At the RPBE on r2SCAN+rVV10 geometries level, a shorted capacitor of wurtzite Al0.67Sc0.33N (0001) between Mo(110) electrodes (8 cation planes thick, ordered alloy with zigzag chains of the rarer cation, bcc Mo strained to fit the film, abrupt single-domain model, with 1/3 N added for each outermost cation at its top interface, polarized away from the top interface) (remark: not checked against measurements; an electrode reconstructed) shows a change in electron barrier height at the top interface relative to the stoichiometric interface of 0.11 eV.
According to r2SCAN ΔSCF on HSE06 geometries, a Hf atom (bonded to 5 O at 1.94 to 2.12 Å; 2.4 Å from the defect's centre; 1.2 Å into the amorphous HfO2 from the interface) at an O vacancy (charge +2; 1.8 Å into the amorphous HfO2 from the interface) in a stack of amorphous HfO2/amorphous InGaZnO4 heterostructure (remark: atoms' shifts narrowly missed their lab check; one small model of the interface; the frozen core made Hf's shifts 21% too large in test molecules) has a Hf 4f binding energy shift relative to the average inside the defect-free amorphous HfO2 of 0.59 eV.
At the PBEsol ΔSCF on r2SCAN+rVV10 geometries level, a Cl atom (bonded to Si, and to Al of the surface; Cl-Si 2.09 Å, Cl-surface Al 2.38 Å) of intact adsorbed SiCl4 on AlN(0001), with three F for every four top Al atoms (coverage 1.00 per nm²) (remark: its lab check passed, but had no case like this; the slab has an unscreened polarization field; the slab's own field lowers the top's lines by roughly 0.55 eV against the substrate's; at best metastable, as a reacted form is lower; a bond of the surface opens) shows a binding energy Eb of the chlorine 2p3/2 level with respect to the vacuum level of the surface without adsorbates (calibrated to one measured line) of 206.98 eV.
According to HSE06 on r2SCAN+rVV10 geometries, V-doped 2H-MoTe2 (P63/mmc, 12.5% of Mo sites substituted, 1.6×10²¹ cm⁻³) (bulk layered crystal, periodic array of neutral dopants, at the undoped r2SCAN+rVV10 lattice, no spin-orbit coupling) (remark: not checked against measurements) has an E_K − Ec in the undoped host of 0.175 eV, a doping-induced change in the energy of the K electron valley above the conduction band edge of -0.024 eV and a depth of the K valence valley below the VBM, undoped host of 0.054 eV.
According to RPBE on rescaled r2SCAN geometries, an isolated [100] nanowire with a diameter of 1.57 nm, made of TiSi2 in Fddd (with a the shortest axis and c the longest, 66 atoms per repeat, as Ti22Si44) (remark: this method missed its lab check on elements' work functions; partly reconstructed from the ideal cut) has a workfunction ϕ of 4.17 eV.
According to r2SCAN+rVV10, initially bare tetragonal SrTiO3(001), SrO-ended, after adsorbing 7.4 HF per nm² (1.21 nm² cell) (remark: a rebuilt layer, which a real surface needn't reach) has a mean Bader charge before modification of surface Sr bonded to 2 F of the added atoms of 1.61 e, a mean QTAIM (Bader) atomic charge of surface Sr in the modified surface, 2 added F attached of 1.66 e, a mean Sr–O back-bond length before modification, for back bonds that stay intact, surface Sr bonded to 2 of the added F of 2.672 angstrom and a mean interatomic distance along intact Sr–O back bonds in the modified surface, for surface Sr binding 2 added F of 2.737 angstrom.
According to HSE06 on r2SCAN geometries, an O atom (bonded to 2 In and 2 Ga at 1.88 to 2.29 Å) in amorphous InGaO_x (In/Ga = 3/1) (defect-free, quenched sample 6) (remark: such values missed their lab check; a learned potential made the glass; the sign means little, as η is near 1) has a ¹⁷O quadrupole coupling C_Q (eQV_zz/h) of -2.76 MHz.
According to r2SCAN ΔSCF on HSE06 geometries, an O atom (bonded to 2 Al at 1.75 to 1.84 Å and 2 Zn at 2.01 to 2.12 Å; 0.1 Å into the amorphous Al2O3 from the interface) in a stack of amorphous Al2O3/amorphous InGaZn4O7 heterostructure (remark: atoms' shifts narrowly missed their lab check; one small model of the interface) has an O 1s CLS vs. mean BE inside a-Al2O3 of -0.10 eV.
At the r2SCAN meta-GGA level, the Ge_Y-H_i complex in cubic Y2O3 in Ia-3 (charge 0, C1 symmetry, local vibrational mode: the 3rd highest of 3, a bend or wag of H across its bond to O) shows a ν_harm of 748 cm-1 and a harmonic wavenumber after ¹⁶O → ¹⁸O isotopic substitution of one oxygen atom 1.00 Å from the defect's hydrogen of 746 cm-1.
At the r2SCAN meta-GGA level, an O atom (bonded to 2 In and 2 Ga; 2.79 Å from the defect) at interstitial H (charge +1; as a hydroxyl; nearest metals Ga at 2.5 Å, Zn at 2.6 Å, Zn at 2.8 Å, In at 2.9 Å and In at 2.9 Å) in amorphous indium gallium zinc oxide with an atomic ratio of In:Ga:Zn = 2:3:1 (remark: not checked against measurements; a learned potential made the glass; without the cell's charged background, about 0.2 eV higher per unit of positive charge; with the core hole its sign may differ) shows an initial-state ΔBE(O 1s) vs. the O mean in the defect-free film of 0.29 eV and an initial-state contribution to the O 1s binding energy shift, referenced to the same atom with no defect present of 0.05 eV.
At the RPBE//r2SCAN+rVV10 level, the reaction SiF4(g) → SiF3* + F* (dissociative adsorption) at neighbouring atoms of two dimers in one row (bare Si and bare Si) on otherwise H-covered Si(001)-2×1 (2.36 nm² cell) (remark: r2SCAN+rVV10 missed its lab check on barriers) shows an energy barrier measured from the adsorbed state of 0.39 eV, a transition-state energy relative to the separated reactants of 0.58 eV, a ΔE‡_rev of 2.27 eV and an overall reaction barrier, maximum energy rise from any state to a subsequent state of 0.58 eV.
According to r2SCAN+rVV10, anatase-type TiO2 with Ti-site co-doping by 1 Dy and 1 Ta per 16 formula units (lowest arrangement found, stress-free, space group P1) (remark: not checked against measurements; 4f levels left out) has a fraction of O character at the top of the valence band of 0.96 and a normalized projection of the CBM onto Ti atoms of 0.95.
According to r2SCAN meta-GGA, an O atom (bonded to 3 In and 1 Zn; 3.37 Å from the defect) at an O vacancy with one H 4.2 Å away (charge -1; as H on metal; the missing O was bonded to 2 In and 1 Zn; the metals nearest to the vacant site are In at 1.6 Å, In at 1.8 Å, Zn at 2.2 Å, Zn at 2.6 Å and In at 3.4 Å) in amorphous InGaZnO4 of low density (5.24 g/cm³) (remark: such values missed their lab check; a learned potential made the glass; metals trap two of the electrons, and in HSE06 such forms are almost never as stable as charge +1; the sign means little, as η is near 1) has a ¹⁷O quadrupole coupling C_Q (eQV_zz/h) of -3.48 MHz and a ηQ of 0.96.
At the binary-encounter-Bethe (BEB) theory on Hartree-Fock orbitals with an ωB97M-V threshold level, gaseous Ge(MeCp)2 (name: bis(methylcyclopentadienyl)germanium) (remark: this method missed its lab check) shows a peak electron-impact total ionization cross section (TICS) of 31.0 Å².
According to r2SCAN meta-GGA, the In_Cd-V_Cd complex in CdTe (charge -1) has a Te Bader charge (one atom, 1.4 Å from the defect center) of -0.50 e, a mean QTAIM charge q(Te) of 2 atoms 3.4 Å from the centre of the defect of -0.52 e, a mean QTAIM charge q(Te) of 2 atoms 3.7 Å from the centre of the defect of -0.61 e, a mean QTAIM charge q(Cd) of 2 atoms 3.9 Å from the centre of the defect of 0.59 e, a mean QTAIM charge q(Cd) of 2 atoms 4.0 Å from the centre of the defect of 0.58 e and a Te Bader charge (one atom, 4.6 Å from the defect center) of -0.53 e.
According to RPBE ΔSCF on r2SCAN+rVV10 geometries, an N atom (in C6H18N3Ti; bonded to 2 C and Ti; one of 2 alike) of the adsorbed product of the step Ti(NMe2)4 → Ti(NMe2)3* + NMe2* on bare Co(0001) (coverage 1.19 per nm²) (remark: its lab check passed, but had no case like this; the product may have lower forms; the hole is probably overscreened in this small cell) has an EB(N 1s) (EF = 0, calibrated to one experimental line) of 397.84 eV.